Calculated properties

AMSET (r2SCAN's bands fitted to HSE06's, with spin-orbit coupling) run on LiNbCl6 (space group R-3, rhombohedral), temperature: 300, bands: hse06, carriers: holes, doping: 19 finished: share of polar phonons in the pure crystal's scattering of holes at 300 K = 95 %, rate at which polar phonons scatter holes in the pure crystal at 300 K = 200.6 per ps, Seebeck coefficient with 10¹⁹ holes per cm³ at 300 K by AMSET = 393 μV/K
DD-r2SCANH with spin-orbit coupling run on m-ZrO2 finished: excess of the least direct gap over the band gap by DD-r2SCANH = 0.05 eV
r2SCAN with independent particles and HSE06's gap, at 589 nm run on VBO4 (space group I41/amd, tetragonal) finished: refractive index at 589 nm = 3.16
DFT (PBEsol) run on BaCuGeF (space group P4/nmm, tetragonal), wavelength: 633, thickness: 10 finished: yellowness b* = -10, chroma C* = 13, share of sunlight that a flat surface absorbs = 58 %, share of daylight that a film 10 nm thick passes = 51 %, width of the hyperbolic range of photon energy = 0.95 eV
r2SCAN+rVV10 run on Tl3PbCl5 (space group P212121, orthorhombic) finished: formation energy = -1.30 eV/atom
r2SCAN+rVV10 run on K2PdBr6 (space group I4/m, tetragonal) finished: density = 4.21 g/cm³, cohesive energy = 2.80 eV/atom
r2SCAN meta-GGA run on Ni2CdIn2 (space group P-3m1, trigonal) finished: density = 8.73 g/cm³, energy above competing phases = 45 meV/atom, cohesive energy = 3.17 eV/atom, states at Fermi level = 0.43 per eV per atom
DFT-LDA run on CsBCl4 (space group I41/amd, tetragonal) finished: depth of absorption at 30.4 nm by TDDFT = 181.7 nm, depth of absorption at 58.4 nm by TDDFT = 11.1 nm, reflectance at 30.4 nm by TDDFT = 0.35 %, reflectance at 58.4 nm by TDDFT = 8.1 %, depth of absorption at 30.4 nm over that at 58.4 nm = 16.4
r2SCAN+rVV10 run on Yb3SbN (space group Pm-3m) finished: magnetic moment = 0.00 μB/atom
r2SCAN+rVV10 run on BiCl3 (space group R-3, rhombohedral) finished: calculated band gap = 3.52 eV
r2SCAN meta-GGA run on YScV2O8 (space group I-4m2) finished: formation energy = -3.20 eV/atom
r2SCAN+rVV10 run on NaNiTe (space group P4/nmm, tetragonal) finished: shear modulus = 24.1 GPa, Young's modulus = 61.2 GPa
HSE06 hybrid DFT run on LiCu3O2 (space group R-3m, rhombohedral) finished: calculated band gap = 2.61 eV
r2SCAN+rVV10 run on InAl2P3 (space group Imm2, orthorhombic), gap: HSE06, wavelength: 589, thickness: 500 finished: calculated Kane energy of the transition across the least direct gap = 0.01 eV
r2SCAN meta-GGA run on B2 RhAl (space group Pm-3m, cubic) finished: density = 8.17 g/cm³, energy above competing phases = -177 meV/atom, cohesive energy = 5.68 eV/atom, states at Fermi level = 0.22 per eV per atom [lab value: density 8.1 g/cm³ (X-ray)]
r2SCAN+U+rVV10 run on Cs2NiVBr6 (space group Fm-3m, cubic) finished: volume = 29.1 Å³/atom
r2SCAN+rVV10, for the best-conducting or the mean polarisation run on ordered Hg1.25Cd0.75Se (space group P3m1, trigonal) finished: photon energy at which transitions between bands give an ε2 of 1 for the best-conducting or the mean polarisation = 0.52 eV, energy of the lowest plasmon for the best-conducting or the mean polarisation = 11.22 eV
r2SCAN meta-GGA run on PtCu3 (space group Pm-3m, cubic) finished: volume = 12.6 Å³/atom
r2SCAN meta-GGA run on Pb3As2 (space group R-3m, rhombohedral) finished: density = 8.69 g/cm³, cohesive energy = 2.95 eV/atom, states at Fermi level = 0.151 per eV per atom
r2SCAN meta-GGA run on MgRhSb (space group F-43m) finished: resistivity at 300 K = 13.3 μΩ cm
HSE06 hybrid DFT run on AuReO4 (space group Cmcm, orthorhombic) finished: calculated least direct gap = 3.41 eV
r2SCAN meta-GGA run on BaNiSn3 (space group I4mm, tetragonal) finished: phonon-limited resistivity at 300 K along the best direction = 18.49 μΩ cm, ratio of the highest to the lowest resistivity by direction = 1.44, phonon-limited resistivity at 77 K by Ziman's formula in r2SCAN = 4.00 μΩ cm, rise of the phonon-limited resistivity with temperature at 300 K in r2SCAN = 0.348 % per K, Drude lifetime of the electrons at 300 K in r2SCAN = 13.5 fs, plasma energy in r2SCAN = 4.19 eV
r2SCAN meta-GGA run on RbPt2Be2 (space group I4/mmm, tetragonal) finished: volume = 19.5 Å³/atom
HSE06 hybrid DFT run on Cs2SnI6 (space group Fm-3m, cubic) finished: calculated band gap = 0.96 eV